Computed values

compound  case  method  remark  log10 of the rate constant from the adsorbed state in s⁻¹ at 250 °C
amorphous SiO2 with 4.1 OH per nm²  reaction O-[C3H9Si]* + SiH(NMe2)3 → O-SiH(NMe2)2* + [C3H9Si]NMe2 (SiH(NMe2)3 = tris(dimethylamino)silane) at a full inhibitor layer of (dimethylamino)trimethylsilane (bound by SiMe3(NMe2) + H* → SiC3H9* + C2H7N; 2.8 per nm²), 1.45 nm² cell, gas at 10 Pa  transition-state theory on HSE06-D3(BJ)//r²SCAN+rVV10  not checked against measurements; one patch of a glass that a learned potential made; the slab has a lower form; with estimated vibrations  -17.8